{"formula": "HfO2", "sg": "#29", "case": "Si–Sc complex (Si_Hf–Sc_Hf), charge 0, spin 1/2, about C1 symmetry, nucleus: Sc with 7 O at 2.03 to 2.57 Å, part of the defect, 2.57 Å from the atom with the most spin", "xc": "HSE06", "remark": "a lower, rearranged state exists; the electron may be partly the host's own", "N↑ − N↓ in the atom's Voronoi cell [electrons]": -0.002, "d-projected spin magnetization within the atom's PAW sphere [electrons]": -0.002}
{"formula": "individual Cl atom on a suspended single-layer h-BN membrane with an isolated nitrogen monovacancy", "case": "faces of the relaxed defect differ, and one is labelled the upper face", "xc": "RPBE-D3(0) on r2SCAN+rVV10 geometries", "remark": "r2SCAN+rVV10 missed the one such barrier measured; partly strain, at r2SCAN+rVV10's lattice constant", "energy at the translocation transition state referenced to the gas-phase atom [eV]": 1.18, "energy at the through-sheet transition state with respect to half a Cl2 molecule [eV]": 2.48, "TS energy for passing through the layer relative to the pristine-layer adatom [eV]": 1.80}
{"formula": "metal-ferroelectric-metal stack of (001)-oriented Pca2_1 Hf0.5Zr0.5O2 and Si-terminated CoSi2(001) at zero bias", "case": "8 cation planes thick, ordered alloy, fluorite-type CoSi2 strained to fit the film, abrupt single-domain model, polarization counted from cubic fluorite, with 1/2 F added for each outermost cation at its top interface, polarized toward the top interface", "xc": "PBEsol with a finer k-mesh on r2SCAN+rVV10 geometries", "remark": "the same calculation in HSE06 missed its lab check; the electrode is strained by up to 5.1%", "n-type Schottky barrier with polarisation pointing away from the interface [eV]": 1.26, "Φn (P pointing toward the interface) [eV]": 1.28, "hole injection barrier at the electrode from which the polarization points away [eV]": 2.76, "depth of the valence-band maximum below the electrode Fermi level (P toward the interface) [eV]": 2.74}
{"formula": "a-GaZnO (Ga:Zn = 1:1)", "case": "O atom (bonded to 1 Ga and 3 Zn; 2.49 Å from the defect) at an O vacancy holding one H (charge -1; as H on metal; the missing O was bonded to 2 Ga and 2 Zn; nearest metals Ga at 1.1 Å, Ga at 1.7 Å, Zn at 2.3 Å, Zn at 2.4 Å and Zn at 3.5 Å)", "xc": "HSE06 on r2SCAN geometries", "remark": "such values missed their lab check; a learned potential made the glass; metals trap two of the electrons", "¹⁷O QCC (C_Q) [MHz]": -3.11}
{"formula": "4H-SiC (P63mc) with Mg on 1.56% of the Si sites (7.6×10²⁰ cm⁻³)", "case": "periodic array of neutral dopants, site beside 4 C (quasi-cubic), at the undoped r2SCAN lattice, site symmetry 3m, no spin-orbit coupling", "xc": "HSE06 on r2SCAN geometries", "remark": "not checked against measurements", "theoretical EC − EV of the undoped host [eV]": 3.136}
{"formula": "Mo3Si", "sg": "#223", "case": "W-for-Si substitution (W_Si), chemical potentials bounded by the elemental phases or spontaneous vacancy formation, competing compounds not considered", "xc": "optB86b-vdW on r2SCAN geometries", "remark": "not checked against measurements", "dissolution energy of W from bulk W (Mo-rich) [eV]": 0.97, "dissolution energy of W from bulk W (Si-rich) [eV]": 2.19}
{"formula": "amorphous multicomponent oxide with In, Ga and Zn cations in a mole ratio of 1:3:6", "case": "Zn atom (bonded to 4 O; to 5 O without the defect; 2.27 Å from the defect) at an O vacancy (charge +2; the missing O was bonded to 1 In, 1 Ga and 2 Zn; nearest metals Ga at 2.2 Å, Zn at 2.2 Å, Zn at 2.3 Å, In at 2.5 Å and Zn at 2.9 Å)", "xc": "r²SCAN", "remark": "not checked against measurements; a learned potential made the glass; without the cell's charged background, about 0.2 eV higher per unit of positive charge; with the core hole its sign may differ", "initial-state chemical shift of the Zn 1s binding energy from its mean in the defect-free film [eV]": 0.00, "initial-state Zn 1s core-level binding energy shift relative to the same atom in the defect-free structure [eV]": 0.49}
{"formula": "the gas-phase dissociative ionization e⁻ + YCl2(NEt2) → YCl(NEt2)⁺ (rearranged) + Cl + 2 e⁻", "xc": "PBE0-D3(BJ)//ωB97X-D3(BJ)", "remark": "not checked against measurements", "thermodynamic threshold (T = 0 K) [eV]": 10.78}
{"formula": "AlH(Me-amd) adsorbed on Al-terminated NiAl(100)", "case": "Me-amd: N,N'-dimethylacetamidinate", "xc": "r2SCAN+rVV10//rev-vdW-DF2", "remark": "the same calculation in rev-vdW-DF2 missed its lab check", "formation energy relative to Al(s), CH4(g), NH3(g) and H2(g) [eV]": 1.51}
{"formula": "Ta3N5", "sg": "#63", "case": "Pt-for-Ta substitution (Pt_Ta), 8f Wyckoff site, 6 N neighbours at a mean 2.09 Å, elemental reservoirs", "xc": "HSE06", "remark": "a hybrid suits this metal reservoir poorly; not checked against measurements", "formation energy (EF = Eg/2) [eV]": 7.26, "equilibrium charge state for a mid-gap Fermi level [e]": -1, "energy of formation for net charge +3 with the electron chemical potential at the VBM [eV]": 4.33, "energy of formation for net charge -1 with the electron chemical potential at the VBM [eV]": 8.39, "energy of formation for net charge -3 with the electron chemical potential at the VBM [eV]": 12.61}
{"formula": "MgAl2O4 spinel", "sg": "#227", "case": "Si at an interstitial site (Si_i)", "xc": "DD-RSH-CAM", "remark": "a lower state may be missing; this method missed its lab check", "minimum stable charge q_min [e]": -2}
{"formula": "short-circuited TiN(111)/Hf0.5Zr0.5O2(001)/TiN(111) capacitor with a polar Pca2_1 film and N-terminated electrodes", "case": "t = 8 cation planes, cation-ordered alloy, rock-salt TiN strained to lattice-match the film, sharp single-domain model, P measured from the cubic fluorite phase, 1/2 O vacancies per outermost cation at the top interface, P directed toward the top interface", "xc": "PBEsol with a finer k-mesh on r2SCAN+rVV10 geometries", "remark": "not checked against measurements; an electrode reconstructed; an electrode reconstructed in the reference capacitor; includes any change in the interface's reconstruction", "energy relative to the stoichiometric interface (O2 reference at 0 K, uncorrected) [eV per O removed]": 1.92}
{"formula": "gas-phase oxygen atom transfer reaction RhH(CO)3 + N2O → RhH(O)(CO)3 + N2", "xc": "PW6B95-D3(BJ)//ωB97X-D3(BJ)", "remark": "the same calculation in ωB97M-V missed its lab check on transition metals' reaction enthalpies; a species has a lower, rearranged form", "molar reaction enthalpy ΔrH at T = 298 K [kJ mol⁻¹]": 21.9}
{"formula": "gaseous GaCpCl2", "case": "name: dichloro(cyclopentadienyl)gallium", "xc": "binary-encounter-Bethe (BEB) theory on G0W0 levels//ωB97X-D3(BJ)", "remark": "not checked against measurements", "electron collisional ionisation rate coefficient in a Maxwellian plasma with kT_e = 2 eV [m³/s]": 5.7e-16, "electron collisional ionisation rate coefficient in a Maxwellian plasma with kT_e = 3 eV [m³/s]": 4.6e-15, "electron collisional ionisation rate coefficient in a Maxwellian plasma with kT_e = 5 eV [m³/s]": 3e-14, "electron collisional ionisation rate coefficient in a Maxwellian plasma with kT_e = 10 eV [m³/s]": 1.5e-13}
{"formula": "Si(111) surface with each outermost Si atom capped by one Cl atom", "case": "O atom (bonded to 2 Si of the surface; one of 2 alike) of reacted RuO4 (split into ClO2Ru (with Cl from the slab, on Si) and 2 × O (on Si)), 0.87 nm⁻² coverage", "xc": "r2SCAN ΔSCF on r2SCAN+rVV10 geometries", "remark": "its lab check passed, but had no case like this; other products may be lower", "O 1s BE (vs. E_vac of the adsorbate-free surface, one-point calibration to experiment) [eV]": 536.69}
{"formula": "zircon-type HfSiO4", "case": "Ni-for-Hf substitution (Ni_Hf), most stable geometry for each charge state", "xc": "HSE06", "remark": "the supercell may bias an open shell's anisotropy; not checked against measurements", "dE_f/dε for biaxial strain in the (001) plane, tension positive, q = 0 [meV/%]": 56, "dE_f/dε for uniaxial stress ∥ [100] (ε > 0 in tension, q = 0, min. over orientations) [meV/%]": -6, "maximum ∂E_form/∂ε over orientations, uniaxial tension along [100] with lateral relaxation, charge state 0 [meV/%]": 59}
{"formula": "CaF2", "sg": "#225", "case": "vacancy–La complex (V_Ca–La_Ca), most stable geometry for each charge state", "xc": "HSEsol", "remark": "not checked against measurements", "Ω_rel at q = 0 [Å³]": 15.2}
{"formula": "gaseous Si(SiMe3)Cl2", "case": "name: dichloro(trimethylsilyl)silicon", "xc": "binary-encounter-Bethe (BEB) theory on G0W0 levels//ωB97X-D3(BJ)", "remark": "not checked against measurements", "10 eV total electron ionisation (EI) cross-section [Å²]": 0.308, "12 eV total electron ionisation (EI) cross-section [Å²]": 0.999, "15 eV total electron ionisation (EI) cross-section [Å²]": 3.72, "20 eV total electron ionisation (EI) cross-section [Å²]": 9.60, "30 eV total electron ionisation (EI) cross-section [Å²]": 17.3, "50 eV total electron ionisation (EI) cross-section [Å²]": 22.8}
{"formula": "single Al adatom on Al(111) with 25% of the surface-layer atoms replaced by Mg", "xc": "transition-state theory on r2SCAN+rVV10", "remark": "not checked against measurements; the added element's arrangement is assumed", "adatom hop rate per path along the easy diffusion direction at 25 °C [s⁻¹]": 3.8, "adatom hop rate per path along the easy diffusion direction at 100 °C [s⁻¹]": 1200, "adatom hop rate per path along the easy diffusion direction at 250 °C [s⁻¹]": 840000, "adatom hop rate per path along the easy diffusion direction at 400 °C [s⁻¹]": 3.2e+07}
{"formula": "one Rh atom in Pt(111) (substitutional site, top surface layer)", "xc": "RPBE on rescaled rev-vdW-DF2 geometries", "remark": "the same calculation in rev-vdW-DF2 missed its lab check on pure metals", "Rh_Pt defect formation energy with chemical potentials from solid Rh and solid Pt [eV]": 0.32, "impurity segregation energy, E(this site) − E(same site type 4.6 Å deep) [eV]": 0.38}
{"formula": "the reaction cod* → cyclo[CH2CH2CHCHCH2CHCHCH]* + H* on Ir(100)", "case": "cod: 1,5-cyclooctadiene", "xc": "r2SCAN+rVV10//rev-vdW-DF2", "remark": "the same calculation in rev-vdW-DF2 missed its lab check", "energy barrier for the surface reaction from the adsorbed initial state [eV]": 0.33, "apparent activation barrier, referenced to the gas-phase reactant [eV]": -2.97}
{"formula": "m-ZrO2", "case": "N–Ca complex (N_O–Ca_Zr), most stable geometry for each charge state", "xc": "r²SCAN", "remark": "not checked against measurements", "(+2/+1) thermodynamic transition level above the valence band edge [eV]": 0.93, "∂(ε(+2/+1) − E_VBM)/∂P [meV/GPa]": -25, "rate of change with pressure of EC − ET for the (+2/+1) level [meV/GPa]": 25}
{"formula": "single Si adatom on α-quartz SiO2(0001) with 9.7 geminal silanols per nm²", "xc": "r2SCAN+rVV10", "remark": "the adatom is only metastable, as it can react with the surface", "shortest distance to an O atom at the most stable adsorption site [Å]": 1.98, "elevation above the unadsorbed surface's outermost atom at the energetically lowest site [Å]": 1.64, "Bader charge at the most stable site [e]": 0.16, "magnitude of the adatom's Hirshfeld magnetic moment (spin only) at the lowest-energy site [μB]": 1.57}
{"formula": "Ge-I", "case": "N–B complex (N_Ge–B_Ge), total spin moment of 2 μB in the -2 charge state and 1 μB in the -3 charge state", "xc": "HSE06", "remark": "one charge is never the lowest (negative U); the spin is unsure; a lower electronic state was found; it has rearranged away from the named sites; the pair isn't bound at some charges; such values missed their lab check", "energy released on relaxing charge state -2 from the equilibrium geometry of charge state -3 to its own [eV]": 0.20, "Huang–Rhys factor for lattice relaxation after the charge-state change -3 → -2, evaluated in charge state -2": 13, "effective phonon frequency ħΩ for charge state -2 in the -2/-3 configuration coordinate diagram [meV]": 15, "energy released on relaxing charge state -3 from the equilibrium geometry of charge state -2 to its own [eV]": 0.13, "Huang–Rhys factor for lattice relaxation after the charge-state change -2 → -3, evaluated in charge state -3": 10, "effective phonon frequency ħΩ for charge state -3 in the -2/-3 configuration coordinate diagram [meV]": 13}
{"formula": "a single Mg adatom at an A step (with a square microfacet) of Os(0001)", "xc": "PBEsol", "remark": "the same calculation in r2SCAN+rVV10 missed its lab check on metal adatoms", "E_ads(step foot) relative to the gas-phase atom (negative = exothermic) [eV]": -3.500}
{"formula": "amorphous multicomponent oxide with In, Ga and Zn cations in a mole ratio of 1:2:1", "case": "Zn atom (bonded to 4 O; 2.87 Å from the defect) at interstitial H (charge -1; as a hydroxyl; nearest metals Zn at 2.5 Å, Ga at 2.5 Å, Ga at 2.6 Å, Zn at 2.9 Å and Ga at 3.1 Å)", "xc": "LAK on r2SCAN geometries", "remark": "such values missed their lab check; a learned potential made the glass; it may ionize in a larger cell; metals trap two of the electrons, and in HSE06 such forms are almost never as stable as charge +1; includes a lasting rearrangement of the glass", "⁶⁷Zn quadrupole coupling constant (C_Q) [MHz]": -9.9}
{"formula": "bare Ru(0001)", "case": "band of the Ru-W stretch of W bonded to four F and three Ru (mixed with the Ru-F stretch of F bonded to Ru and W; one mode per cell) at the reacting site after the step WF5* → WF4* + F* (earlier: WF6 dissociates at its bond to F), 1.0 nm² cell", "xc": "rev-vdW-DF2", "remark": "the product may have lower forms", "mean length of the bonds involved in the stretch [Å]": 2.314}
{"formula": "clean rutile TiO2(110) surface", "case": "S atom (in SH; bonded to H, and to Ti of the surface; accepting an H bond from O) of the adsorbed product of the step H2S → SH* + H* (H2S dissociates at a bond to H), 0.87 nm⁻² coverage", "xc": "r2SCAN on r2SCAN+rVV10 geometries", "remark": "the product may have lower forms", "Bader atomic charge q(S) in the electronic ground state [e]": -0.40, "atoms-in-molecules (AIM) charge on S with the core vacancy present and its charge counted [e]": -0.27, "extra electrons in the adsorbate's Bader volumes with the core hole relative to the ground state (overestimate of charge transfer)": 0.42}
{"formula": "clean bixbyite In2O3(111) surface", "case": "Cl atom (in Cl3Hf; bonded to Hf) of reacted HfCl4 (split into Cl3Hf (on In and O) and Cl (on In)), 0.56 nm⁻² coverage", "xc": "r2SCAN+rVV10", "remark": "other products may be lower", "length of the Cl–Hf bond [Å]": 2.32, "height along the surface normal, measured from the adsorbate-free slab's topmost heavy atom [Å]": 2.7}
{"formula": "amorphous multicomponent oxide with In, Ga and Zn cations in a mole ratio of 3:1:1", "case": "O atom (bonded to 2 In, 1 Ga and 1 Zn; 3.78 Å from the defect) at an O vacancy with one H 2.8 Å away (charge -1; as H on metal; the missing O was bonded to 3 In; the metals nearest to the vacant site are In at 1.6 Å, In at 1.8 Å, In at 2.3 Å, In at 3.2 Å and Ga at 3.6 Å)", "xc": "LAK on r2SCAN geometries", "remark": "such values missed their lab check; a learned potential made the glass; it may ionize in a larger cell; metals trap two of the electrons, and in HSE06 such forms are almost never as stable as charge +1", "¹⁷O QCC (C_Q) [MHz]": 1.69}
{"formula": "zinc-blende GaAs", "sg": "#216", "case": "W at an interstitial site (W_i), charge +3, spin 3/2, about Td symmetry, nucleus: As with 4 Ga at 2.45 to 2.47 Å, 6.33 Å from the atom with the most spin, mean of 24 alike", "xc": "DD-PBE0 on HSE06 geometries", "remark": "the isotropic part lacks core polarization", "A_iso(⁷⁵As) [MHz]": 0.50, "⁷⁵As dipolar hyperfine coupling A_dip (A∥ = A_iso + 2A_dip) [MHz]": 0.43}
{"formula": "the reaction Cu(hfac)(vtms)(g) + 5/2 H2(g) + 4 O2(g) → Cu(s) + vtms(g) + 5 CO2(g) + 6 HF(g)", "case": "hfac: hexafluoroacetylacetonate, vtms: vinyltrimethylsilane, SiC5H12", "xc": "ωB97M(2) with measured sublimation enthalpies", "remark": "the same calculation in ωB97M-V missed its lab check", "enthalpy change of the reaction at 298 K [eV]": -20.01}